DFT results

DFT-HSE06 gives a near-interface V_Ga at Al₂O₃/In₀.₅Ga₀.₅As(110) (1.0 Å into the In₀.₅Ga₀.₅As from interface 1, the upper (110) face of In₀.₅Ga₀.₅As against Al₂O₃, site bonded to 3 As + 1 O) (remark: one site in one model; shallow levels aren't counted; the defect moves or rebonds away from this site; includes a wider rearrangement of the stack) a thermodynamically stable charge state for EF at the In₀.₅Ga₀.₅As valence band maximum of 1 e and a q (EF at In₀.₅Ga₀.₅As CBM) of -1 e.